{"compound": "CaInMoF6", "space_group": "P-31c", "method": "r2SCAN+U", "valence-band effective DOS at room temperature [cm⁻³]": 7.3e+19, "separation of the two highest valence bands in the VBM spin channel [eV]": 0.20, "energy distance to the opposite-spin VBM [eV]": 0.51}
{"compound": "Ba1 F7 Mg1 Mn1", "space_group": "P21/c", "method": "r2SCAN+U", "valence-band effective DOS at room temperature [cm⁻³]": 7.4e+20, "separation of the two highest valence bands in the VBM spin channel [eV]": 0.00, "energy distance to the opposite-spin VBM [eV]": 1.63}